Calculated properties

According to HSE06-D3(BJ)//r²SCAN+rVV10, the reaction O-[C3H9Si]* + AlCl3 → O-AlCl2* + [C3H9Si]Cl at a full inhibitor layer of (dimethylamino)trimethylsilane (bound by SiMe3(NMe2) + H* → SiC3H9* + C2H7N; 2.8 per nm²) on amorphous SiO2 with 4.1 OH per nm² (1.45 nm² cell) (remark: not checked against measurements; one patch of a glass that a learned potential made; the slab has a lower form) has a saddle-point energy relative to the isolated reactants of 0.28 eV, a surface reaction barrier starting from the adsorbed state of 1.24 eV, an adsorbed-product state energy with respect to the isolated reactants of -0.48 eV and a ΔE_rxn (separated reactants → separated products) of -0.03 eV.